Formula; Case; Method; Remark; Energy of the solute at its most stable segregation site minus that at an interstitial site in bulk RuAl [eV]
interstitial C at the metastable form of the coincidence interface of RuAl(110) with O-terminated α-quartz SiO2(0001); one solute atom per 1.26 nm², matched at 10:6 surface cells, rotated by 0°, SiO2 strained by 1.1% and -1%; DFT (r2SCAN); "not checked against measurements; an idealized interface, with no sites tried inside the SiO2; the partner has distorted; the clean interface may be only metastable; the host has moments that may be an artifact; the interface was relaxed in a higher electronic state"; -1.14